Calculated properties

DFT (r2SCAN) predicts that Sn-119 Mossbauer data on orthorhombic Ca<sub>3</sub>AgSn<sub>2</sub> in Pnma has a ⟨δ⟩ relative to CaSnO<sub>3</sub> or SnO<sub>2</sub> of 1.92 mm/s.

DFT (r2SCAN) gives Sn-119 Mossbauer data on orthorhombic Ca<sub>3</sub>Ni<sub>2</sub>Sn<sub>7</sub> in Cmmm a ⟨δ⟩ relative to CaSnO<sub>3</sub> or SnO<sub>2</sub> of 2.16 mm/s.

DFT (r2SCAN) predicts that Sn-119 Mossbauer data on tetragonal Y<sub>2</sub>Ni<sub>3</sub>ZnSn<sub>4</sub> in P-4m2 has a ⟨δ⟩ relative to CaSnO<sub>3</sub> or SnO<sub>2</sub> of 1.61 mm/s.

r²SCAN+rVV10 gives Sn-119 Mossbauer data on monoclinic Sn<sub>6</sub>As<sub>2</sub>Te<sub>3</sub>Se in C2/m a ⟨δ⟩ relative to CaSnO<sub>3</sub> or SnO<sub>2</sub> of 3.13 mm/s.